{"formula": "Ga5InNP4As", "sg": "R3", "xc": "DFT-PBEsol", "formation energy [eV/atom]": -0.29}
{"formula": "Sr3Pt4Zn4 intermetallic", "sg": "I-43m", "xc": "AM05", "remark": "doubtful: it includes the strain energy of another functional's geometry", "formation energy [eV/atom]": -0.54}
{"formula": "scheelite-type BiLiF4", "xc": "r2SCAN+D4", "formation energy [eV/atom]": -2.82}
{"formula": "Pd4NiCuSn2", "sg": "Pmmm", "xc": "SevenNet-l3i5 (machine-learned potential)", "formation energy [eV/atom]": -0.37}
{"formula": "strontium gold germanide SrAu6Ge", "sg": "R-3m", "xc": "DFT-r2SCAN", "formation energy [eV/atom]": -0.28}
{"formula": "MgAs2P2", "sg": "P21/c", "xc": "DFT-PBEsol", "formation energy [eV/atom]": -0.22}
{"formula": "hafnium palladium antimonide Hf6PdSb", "sg": "Pm-3", "xc": "DFT-r2SCAN", "formation energy [eV/atom]": -0.30}
{"formula": "CdHg4S2Se3", "sg": "Cm", "xc": "DFT-r2SCAN", "remark": "doubtful", "formation energy [eV/atom]": -0.33}
{"formula": "NbSn2", "sg": "I4/mmm", "xc": "r2SCAN+SOC", "remark": "doubtful: it includes the strain energy of another functional's geometry", "formation energy [eV/atom]": -0.06}
{"formula": "CdZnS2", "sg": "Cm", "xc": "DFT-r2SCAN", "formation energy [eV/atom]": -0.90}
{"formula": "Rb2RuCl4Br2", "sg": "I4/mmm", "xc": "DFT (LDA)", "formation energy [eV/atom]": -1.38}
{"formula": "Al8P5Bi3", "sg": "Pm", "xc": "vdW-DF2", "remark": "doubtful: it includes the strain energy of another functional's geometry", "formation energy [eV/atom]": -0.45}
{"formula": "FeCo5Al4 intermetallic", "sg": "P4/mmm", "xc": "DFT-r2SCAN", "formation energy [eV/atom]": -0.48}
{"formula": "niobium telluride NbTe2", "sg": "P63/mmc", "xc": "MACE-MPA-0 (machine-learned potential)", "remark": "doubtful: it includes the strain energy of another functional's geometry", "formation energy [eV/atom]": -0.48}
{"formula": "HfSi6C7", "sg": "Imm2", "xc": "DFT-r2SCAN", "formation energy [eV/atom]": -0.28}
{"formula": "AuAgCuIn intermetallic", "sg": "P3m1", "xc": "r2SCAN+SOC", "remark": "doubtful: it includes the strain energy of another functional's geometry", "formation energy [eV/atom]": 0.06}
{"formula": "BaSiTe3", "sg": "P-1", "xc": "PET-OMAD-S (machine-learned potential)", "formation energy [eV/atom]": -0.71}
{"formula": "tin cadmium selenide SnCd3Se4", "sg": "I-42m", "xc": "DFT-PBEsol", "formation energy [eV/atom]": -0.43}
{"formula": "BaMg2AgIn intermetallic", "sg": "I4mm", "xc": "DFT-PBEsol", "formation energy [eV/atom]": -0.26}
{"formula": "indium aluminum antimonide In4AlSb5", "sg": "I-4m2", "xc": "DFT-PBEsol", "formation energy [eV/atom]": -0.08}
{"formula": "Ba2CPNBr2", "sg": "Cm", "xc": "DFT-r2SCAN", "formation energy [eV/atom]": -1.54}
{"formula": "ScTiPd3Au4 intermetallic", "sg": "Cm", "xc": "mBEEF", "remark": "doubtful: it includes the strain energy of another functional's geometry", "formation energy [eV/atom]": -0.66}
{"formula": "SnGe4Se2Te3", "sg": "R3m", "xc": "DFT-PBEsol", "formation energy [eV/atom]": -0.18}
{"formula": "GaSBr", "sg": "Pmn21", "xc": "rVV10", "formation energy [eV/atom]": -0.94}
{"formula": "BiAs3S6", "sg": "P21/m", "case": "nanosheet, 1 layer", "xc": "rVV10", "formation energy [eV/atom]": -0.20}
{"formula": "Ba4TeSeH4", "sg": "Cmmm", "xc": "DFT (LDA)", "remark": "doubtful: it includes the strain energy of another functional's geometry", "formation energy [eV/atom]": -1.13}
{"formula": "niobium chromium phosphide NbCrP", "sg": "P-62m", "xc": "MACE-MPA-0 (machine-learned potential)", "formation energy [eV/atom]": -0.75}
{"formula": "CaHfIr intermetallic", "sg": "P4/nmm", "xc": "DFT-PBEsol", "formation energy [eV/atom]": -0.56}
{"formula": "W3TaMo2Al2", "sg": "Pmm2", "xc": "DFT-PBEsol", "formation energy [eV/atom]": -0.16}
{"formula": "magnesium titanium oxide Mg6TiO8", "sg": "Fm-3m", "xc": "DFT (LDA)", "remark": "doubtful: it includes the strain energy of another functional's geometry", "formation energy [eV/atom]": -2.95}
{"formula": "SbPS3", "sg": "Pmn21", "xc": "PET-OMAD-S (machine-learned potential)", "remark": "doubtful: it includes the strain energy of another functional's geometry", "formation energy [eV/atom]": -0.15}
{"formula": "strontium palladium oxide Sr2PdO4", "sg": "Pbam", "xc": "r2SCAN+D3(BJ)-ATM", "formation energy [eV/atom]": -2.03}